## CrTaN2 [Cm]
HSE03 results
remark: not the ground state
magnetic moment per atom: 0.83 μB per atom

## Fe<sub>3</sub>Co<sub>4</sub>Ni<sub>5</sub> [Pmm2], shear strain of +3.6% between the [001] and [010] directions
PBEsol results
magnetic moment per atom: 1.45 μB per atom

## NaNi<sub>2</sub>SbO<sub>4</sub> [P4/nmm]
PBE+U results
magnetic moment per atom: 0.50 μB per atom

## CrWHfN<sub>3</sub> [P3m1]
PW91 results
remark: not the ground state
magnetic moment per atom: 0.00 μB per atom

## Eu2YMn [No. 62]
PBE+U results
magnetic moment per atom: 3.04 μB per atom

## Ni<sub>4</sub>ZnO<sub>5</sub> [Immm], ε<sub>biax</sub> = +1% in the (001) plane
PBE results
magnetic moment per atom: 0.78 μB per atom

## MnZn [Pm-3m]
optB86b-vdW results
magnetic moment per atom: 1.40 μB per atom

## CuNi7C2 [P4/mmm]
AM05 results
magnetic moment per atom: 0.18 μB per atom

## Fe<sub>2</sub>HgF<sub>6</sub> [P4<sub>2</sub>/mnm]
PBE+U results
magnetic moment per atom: 0.00 μB per atom

## PbMnO<sub>2</sub> [R-3m]
r²SCAN+rVV10 results
magnetic moment per atom: 1.00 μB per atom

## GdLaRu4Si4 [Cmmm]
PBE results
magnetic moment per atom: 0.71 μB per atom

## NaEuZn2 [P4/mmm]
PBEsol results
remark: not the ground state
magnetic moment per atom: 1.78 μB per atom

## MnCu<sub>7</sub>Sb<sub>4</sub> [Amm2]
PBEsol results
magnetic moment per atom: 0.26 μB per atom

## Sr<sub>4</sub>ZrMn<sub>3</sub>O<sub>12</sub> [Cmmm]
r²SCAN results
magnetic moment per atom: 0.15 μB per atom

## TiCoMoAl [F-43m]
PBEsol results
magnetic moment per atom: 0.65 μB per atom

## Li<sub>2</sub>FeHfF<sub>8</sub> [I-4]
PBE+U results
magnetic moment per atom: 0.33 μB per atom

## MnFe7 [P2/m], +3% biaxial strain in the (001) plane
r²SCAN results
magnetic moment per atom: 2.74 μB per atom

## normal spinel copper(II) gallate
LDA results
magnetic moment per atom: 0.13 μB per atom

## PdFeZn2 [P4/mmm]
rVV10 results
magnetic moment per atom: 0.54 μB per atom

## rutile ferrous fluoride [P4<sub>2</sub>/mnm], +1% [100] uniaxial strain
r²SCAN0 results
magnetic moment per atom: 0.00 μB per atom
observed: FeF2 (amorphous): saturation moment per atom 1.3 μB (film, approximate; saturated at high field, below 21 K, magnetization)

## Al<sub>5</sub>Co<sub>2</sub>MnPtCu [Pm]
LDA results
magnetic moment per atom: 0.15 μB per atom

## IrCo [R-3m], ε<sub>biax</sub> = -2.25% in the (0001) plane
PW91 results
remark: not the ground state
magnetic moment per atom: 0.69 μB per atom

## vanadium(IV) oxide(R), ε<sub>biax</sub> = +1.2% in the (001) plane
rev-vdW-DF2 results
magnetic moment per atom: 0.33 μB per atom

## FeCo<sub>2</sub>Pd [P4mm], ε<sub>biax</sub> = +1.2% in the (110) plane
PBEsol results
magnetic moment per atom: 1.63 μB per atom